DFT results

crystal & space group & system & theory & result \\
\hline
GdLu2Cd3 & Cmcm, no. 63 & - & r²SCAN & formation enthalpy -0.3 eV/atom \\
CsPt2Au & C2/m, no. 12 & (001) face & r²SCAN & surface energy γ 0.3 J m⁻² \\